Computed values

r²SCAN run on lithium nitride (Pm3̄m), +2% uniaxial strain along [001], other dimensions held finished: ⟨dNN⟩ = 1.943 Å, minimum first-shell distance around N = 1.933 Å, distance from N to its farthest first-shell neighbor = 1.972 Å
r2SCAN+SOC run on TiZrCN (R3m), on the lattice of HfZrCN finished: D(E) averaged from about 0.2 eV below to about 0.2 eV above EF = 0.340 states/eV per atom, average Fermi velocity = 6.044 10⁵ m/s
HSE06 run on Ge₅C (P2₁), +1.5% uniaxial strain along [010] finished: D(E) averaged from about 0.4 eV below to about 0.4 eV above EF = 0.115 states/eV per atom, uniaxial normal stress (compression negative) = 1.031 GPa
HSE06 run on InAl₄P₃As₂ (I4̄m2) finished: ΔEf = -0.61 eV per atom